First-principles data

compound  symmetry  functional  remark  net magnetic moment μ [μ_B/atom]
strontium magnesium silicide Sr$_{11}$Mg$_2$Si$_{10}$  C2/m  r²SCAN  the magnetic order is undecided  0.0
indium gallium nitride InGa$_2$N$_3$  Cmc2$_1$  HSE06+D3  -  0.0
titanium tantalum nitride Ti$_4$TaN$_4$  I4/m  LDA  -  0.0
Ca3Au5  P-62m  r²SCAN  -  0.0
intermetallic LaIn$_3$  Pm$\bar{3}$m  r²SCAN  -  0.0
titanium tin selenide TiSnSe$_3$  Pnma  r²SCAN+rVV10  -  0.0
NdRhZn  Pnma  r²SCAN  4f moments left out  0.0
intermetallic CaMg$_5$  P$\bar{6}$2m  r²SCAN  -  0.0
SrGaSiH  P3m1  r²SCAN+rVV10  -  0.0
yttrium tantalum germanide Y$_2$Ta$_3$Ge$_4$  P2$_1$/c  r²SCAN  -  0.0
FeBe$_{16}$Sn$_7$Ge$_8$As$_{32}$  P$\bar{4}$  r²SCAN  -  0.1
intermetallic Ag$_4$Al$_3$  Immm  r²SCAN  -  0.0
TiNiSi-type LaPtSn  Pnma  r²SCAN  -  0.0
lanthanum palladium silicide LaPd$_6$Si$_4$  P$\bar{6}$m2  r²SCAN  -  0.0
Hf3Pt3Zn2  P63/mcm  r²SCAN  -  0.0
scandium zirconium antimonide Sc$_3$Zr$_2$Sb$_3$  P6$_3$/mcm  r²SCAN  -  0.0